Calculations on MnNi<sub>2</sub>SnS<sub>6</sub> (space group Cm, No. 8) (biaxial ε<sub>∥</sub> = +1.5%, (001) plane) with rev-vdW-DF2 yield a density of states within about 0.2 eV of the Fermi energy of 0.544 states/eV per atom, a strain energy per atom of 3.886 meV per atom and a mean in-plane stress σ<sub>∥</sub> (positive = tensile) of 2.507 GPa.
With DFT-r2SCAN, we obtain for KLaSn<sub>2</sub>O<sub>6</sub> (space group P4/mmm, No. 123) (+2.4% biaxial strain parallel to (001), zero out-of-plane strain) a theoretical E<sub>g</sub> of 1.68 eV.
With r2SCAN+D3(BJ), we obtain for ordered Ge<sub>0.2</sub>Si<sub>0.8</sub>C (space group I-4m2, No. 119) (uniaxial strain ∥ [110]: +1.2%) (remark: doubtful) a harmonic mean of the directional hole effective masses of 0.452 mₑ.
Calculations on ordered AlAs<sub>0.5</sub>Sb<sub>0.5</sub> (space group P3m1, No. 156) with PBE+D3(BJ) yield an electron band mass of 0.11 mₑ.
With DFT-PBEsol, we obtain for Bi2RuFeO6 (space group R3) (-1.6% uniaxial strain along [0001]) a density of states within about 0.2 eV of the Fermi energy of 0.689 states/eV per atom, a spin polarization near the Fermi level of 12.00 % and a maximum local spin moment of 3.586 Bohr magnetons.
Calculations on K<sub>2</sub>Na<sub>3</sub>Ag<sub>3</sub>Se<sub>4</sub> (space group Cm, No. 8) (biaxial ε<sub>∥</sub> = -2%, (001) plane) with DFT-PBE yield a lattice parameter a of 17.28 Å, a b-axis length of 4.546 Å, a c-axis lattice parameter of 9.902 Å, a D<sub>calc</sub> of 3.854 g/cc, an average nearest-neighbor distance ⟨d<sub>NN</sub>⟩ of 2.757 Å and a shortest Se nearest-neighbour distance of 2.489 Å.
With PET-OMAD-S (machine-learned potential), we obtain for Cd<sub>2</sub>SnS<sub>2</sub>Se (space group P3m1, No. 156) a lowest optical-branch frequency at the BZ center (negative for an imaginary mode) of 40.39 1/cm.
With PBE+U, we obtain for InFeF<sub>6</sub> (space group P4<sub>2</sub>nm, No. 102) an atomic volume of 14.9 Å3/atom.
Calculations on Cs<sub>3</sub>La<sub>3</sub>Si<sub>2</sub>I<sub>4</sub> (space group Cc, No. 9) with DFT-PBE yield an atomic volume of 46.1 Å3/atom.
Calculations on HfTeF<sub>2</sub> (space group P4/mmm, No. 123) with RPBE yield a lowest optical-branch frequency at the BZ center (negative for an imaginary mode) of -137.4 1/cm.
Calculations on La<sub>2</sub>ScAl<sub>3</sub>O<sub>9</sub> (space group P-3m1, No. 164) with DFT-PBE yield a lowest optical-branch frequency at the BZ center (negative for an imaginary mode) of -256.4 1/cm.
With DFT-PBEsol, we obtain for Pb<sub>2</sub>TiFeO<sub>6</sub> (space group P4/mmm, No. 123) a C<sub>13</sub> of 121.5 GPa, a C<sub>33</sub> of 298.5 GPa, a C<sub>44</sub> of 101.0 GPa, a maximum local spin moment of 2.488 Bohr magnetons, a Hill-averaged Poisson ratio of 0.276 and an isotropic aggregate V<sub>P</sub> of 5.774 km/s.
Calculations on ReW<sub>2</sub>O<sub>9</sub> (space group P-3m1, No. 164) with PET-OMat-S (machine-learned potential) yield an atomic volume of 14.2 Å3/atom.
With DFT (LDA), we obtain for Ge2NF (space group Pmn21) (remark: doubtful) a lowest optical-branch frequency at the BZ center (negative for an imaginary mode) of 42.67 1/cm.
Calculations on In2Ga2Se3Te (space group P3m1) (+1.5% shear strain between [1-100] and [0001]) with r2SCAN+D3(BJ) yield a theoretical minimum direct band gap of 0.222 eV.
Calculations on Nb<sub>2</sub>RuIrO<sub>8</sub> (space group Cmmm, No. 65) (uniaxial strain ∥ [010]: -1.5%) with SevenNet-0 (machine-learned potential) yield a strain energy per atom of 2.347 meV per atom and an axial stress under uniaxial loading (tensile positive) of -4.391 GPa.
With rev-vdW-DF2, we obtain for MoSeTe (space group P-6m2, No. 187) (biaxial ε<sub>∥</sub> = +1%, (0001) plane) a lowest optical-branch frequency at the BZ center (negative for an imaginary mode) of 25.67 1/cm.
Calculations on ordered Si<sub>0.125</sub>Ge<sub>0.875</sub> (space group Pmm2, No. 25) (+1% biaxial strain parallel to (001), zero out-of-plane strain) with GFN1-xTB (tight binding) yield a strain energy per atom of 2.151 meV per atom and a mean in-plane stress σ<sub>∥</sub> (positive = tensile) of 1.478 GPa.
Calculations on YSc<sub>4</sub>N<sub>5</sub> (space group Immm, No. 71) with PET-MAD-S 1.6 (machine-learned potential) yield a heat of formation of -2.14 eV per atom.
With DFT-PBE, we obtain for Ga2PSb (space group P-4m2) (on the lattice of In2PSb) (remark: doubtful) a polycrystalline shear modulus in the Voigt-Reuss-Hill approximation of 23.33 GPa, an isotropic Young's modulus in the Voigt–Reuss–Hill (VRH) scheme of 47.21 GPa, a C<sub>11</sub> of 48.87 GPa, a C<sub>12</sub> of -2.10 GPa, a C<sub>13</sub> of 1.25 GPa and a C<sub>33</sub> of 46.64 GPa.
Calculations on a sheet of Sn<sub>3</sub>GeSSe<sub>7</sub> (biaxially strained in plane by -1%) with DFT-PBEsol (remark: doubtful) yield an EA of 5.39 eV.
Calculations on CoAuSi2 (space group Pmn21) with DFT-PBE yield a heat of formation of -0.13 eV per atom.
Calculations on ordered Hf<sub>0.25</sub>Zr<sub>0.75</sub>C (space group C2/m, No. 12) (biaxial ε<sub>∥</sub> = -3%, (010) plane) with SevenNet-l3i5 (machine-learned potential) yield a strain energy per atom of 37.25 meV per atom and a mean in-plane stress σ<sub>∥</sub> (positive = tensile) of -15.99 GPa.
With DFT-PBE, we obtain for NiAl (space group R-3m) (on the lattice of NiPt) a density of states within about 0.2 eV of the Fermi energy of 0.513 states/eV per atom, a mean Fermi speed of 5.121 10⁵ m/s and a maximum local spin moment of 0.000 Bohr magnetons.